| Formula | Case | Theory | Remark | Result |
|---|---|---|---|---|
| amorphous SiO2 with 4.1 OH/nm² | band of the torsion of OH bonded to Si (one mode per cell) at the reacting site before the step O-H* + O-SiMe2(NMe2)* → (O)2SiMe2* + HNMe2 (earlier: SiMe2(NMe2)2 binds at O-H and loses NMe2 as HNMe2), slab model with a cell area of 1.5 nm² | DFT-PBEsol | such values missed their lab check in r2SCAN+rVV10; one small patch, and a learned potential made the glass | harmonic frequency 919 cm^-1 |
| Si | complex formed by interstitial O and substitutional Te, charge +2, C1 but nearly Cs symmetry, local vibrational mode: the highest of 2, an asymmetric Si-O-Si stretch | PBEsol at r²SCAN's lattice | - | harmonic wavenumber for a supercell of 64 lattice sites with single-k-point sampling 1062 cm^-1 |